Calculated properties

r2SCAN run on Cu2MgTiSe4 [I-42m] finished: powder d_eff = 78.4 pm/V, largest nonlinear optical coefficient d with fundamental and second harmonic polarised in the same direction = 107 pm/V, Miller's delta = 0.122 pm/V
r2SCAN run on PbTi3O7 [P21/m, #11] finished: frequency-pressure slope of the highest phonon mode = 5.7 cm-1/GPa, −d ln ω_max/d ln V = 1.02, smallest Gruneisen parameter of phonon modes at 50 cm-1 and above = -0.36, bulk modulus B = 147 GPa
r2SCAN run on V2Fe3Ge2 [R3m], at 600 K finished: cubic anharmonic force as a percentage of the harmonic force at classical thermal displacements = 17, % of heat-carrying phonon scattering from 4ph processes = 6, percentage of lattice thermal conductivity from wave-like tunnelling = 3
r2SCAN run on Cs2Li2TiO4 [P-1, #2] finished: ΔHf = -2.43 eV per atom